formula & case & method & remark & result \\
\hline
gaseous As(NH2)3 & name: triaminoarsine & G0W0@ωB97X-D3(BJ)//ωB97X-D3(BJ) & - & binding energy of occupied level 7 counted down from the HOMO, degenerate levels counted once 16.2 eV; binding energy of occupied level 8 counted down from the HOMO, degenerate levels counted once 16.7 eV; binding energy of occupied level 9 counted down from the HOMO, degenerate levels counted once 19.2 eV \\
single Zr atom on suspended h-BN monolayer with a tetravacancy centred on one N whose 6 edge atoms are each terminated by one H & - & rev-vdW-DF2 on r²SCAN+rVV10 geometries & the same calculation in r2SCAN+rVV10 missed its lab check & adsorption energy at the most stable site, relative to the isolated atom (positive = bound) 1.18 eV; relative energy of the permeation transition state (reference: isolated atom) -0.37 eV; relative energy of the deepest site (zero: adatom on pristine sheet) -0.09 eV; ΔE_TS for passing through the sheet (ref. adatom on pristine sheet) 0.72 eV \\
otherwise H-covered Si(110) & band of the umbrella of GeH3 bonded to Ge (one mode per cell) at the reacting site after the step GeH4(g) → GeH3* + H* (at two bonded surface atoms (bare Ge and bare Ge)), 1.3 nm² cell & rev-vdW-DF2 & the product may have lower forms & vibrational frequency in the harmonic approximation 748 cm-1 \\
Al(CH₃)₃* dissociation into Al(CH₃)₂* and CH₃* on Mo(321) with 3.0 preadsorbed (CH₃)₃CN per nm² & periodic surface cell of 1.67 square nanometres & RPBE//rev-vdW-DF2 & the layer has a lower arrangement that the search missed; the layer rearranges into a higher form than its reference, and a lower one may exist; the search may have missed a lower arrangement of the layer; the clean surface's cell may differ in width; the clean surface's value is doubtful & TS energy shift, covered minus clean surface, gas-referenced 2.61 eV \\
Ru(EtCp)2 adsorbed on bare β-Si3N4(0001) & coverage 0.67 × 10¹⁴ cm⁻², molecular state & r²SCAN+rVV10 & partly dissociated, with a bond stretched by over 18%; the surface is metastable, as it has a lower form & largest adsorption-induced change in C-H bond length 0.020 Å \\
beryllium and tin co-doped GaN, hexagonal BN-like polymorph with planarity enforced, 25% and 25% of cation sites respectively & 0 GPa, Ga₂₄Be₁₂Sn₁₂N₄₈ quasirandom supercell, single configuration & r²SCAN+rVV10 & - & cell volume normalized per cation site 22.64 Å3; lattice constant ratio (c/a) 1.497 \\
Ru/Si-terminated CsCl-type RuSi(110) precovered with 4.1 I per nm², with RuCl₂(CO)₃ adsorbed & periodic surface cell of 0.97 square nanometres & optB88-vdW//rev-vdW-DF2 & the same calculation in rev-vdW-DF2 missed its lab check on clean surfaces & ΔE_ads (negative for stable adsorption) -1.94 eV \\
tetragonal (P42/nmc) ZrO₂:Ba with Ba at a cation-site fraction of 6.25% and compensating V_O at an O-site fraction of 3.12% & in-plane lattice fixed to the polar phase's (111) plane at +2% biaxial strain, most stable orientation of this phase, one Zr₃₀Ba₂O₆₂ special quasirandom structure & PBEsol & the same calculation in r2SCAN+rVV10 missed its lab check; the polar phase is strongly distorted; the tetragonal cell is distorted, and is tetragonal only on average & ΔE relative to the polar Pca2_1 film -12.6 meV per formula unit \\